First-principles data

Within r2SCAN meta-GGA, Y3Mg3CuZn2 in P-62m is found to have a real dielectric function ε$_{1}$(633 nm) of -15 and an imaginary part of the dielectric function at 633 nm of 18.

V$_{5}$Mo$_{3}$ in Cmmm was studied in r2SCAN meta-GGA, where its real dielectric function ε$_{1}$(633 nm) equals -2.3 and its imaginary part of the dielectric function at 633 nm equals 28.

Y$_{5}$Ni$_{2}$Ge in I4/mcm was studied in r2SCAN meta-GGA, where its real dielectric function ε$_{1}$(633 nm) equals -3.1 and its imaginary part of the dielectric function at 633 nm equals 18.

Within r2SCAN meta-GGA, Sc$_{2}$NiZnC in P4/mmm is found to have a real dielectric function ε$_{1}$(633 nm) of 4.7 and an imaginary part of the dielectric function at 633 nm of 14.

Within r2SCAN meta-GGA, Fe2Pt3Ag in P4/mmm is found to have a real dielectric function ε$_{1}$(633 nm) of -5.3 and an imaginary part of the dielectric function at 633 nm of 26.

Ba$_{2}$PtGe in R3m was studied in r2SCAN+rVV10, where its real dielectric function ε$_{1}$(633 nm) equals -6.0 and its imaginary part of the dielectric function at 633 nm equals 7.5.

Sc3Zr4TaN8 in R-3m was studied in r2SCAN meta-GGA, where its real dielectric function ε$_{1}$(633 nm) equals -9.7 and its imaginary part of the dielectric function at 633 nm equals 1.5.

Within r2SCAN meta-GGA, Ti$_{3}$Ir$_{5}$ in Cmmm is found to have a real dielectric function ε$_{1}$(633 nm) of 17 and an imaginary part of the dielectric function at 633 nm of 31.

Hf$_{5}$Ge$_{3}$P in P6$_{3}$/mcm was studied in r2SCAN meta-GGA, where its real dielectric function ε$_{1}$(633 nm) equals 6.3 and its imaginary part of the dielectric function at 633 nm equals 20.

Within r2SCAN meta-GGA, RhIrAl2 in P4/mmm is found to have a real dielectric function ε$_{1}$(633 nm) of 1.5 and an imaginary part of the dielectric function at 633 nm of 14.

Within r2SCAN meta-GGA, Sr$_{2}$CaPt$_{7}$B$_{2}$ in R$\bar{3}$m is found to have a real dielectric function ε$_{1}$(633 nm) of -8.2 and an imaginary part of the dielectric function at 633 nm of 16.

Within r2SCAN meta-GGA, Zr$_{2}$CSe in R$\bar{3}$m is found to have a real dielectric function ε$_{1}$(633 nm) of 4.6 and an imaginary part of the dielectric function at 633 nm of 6.5.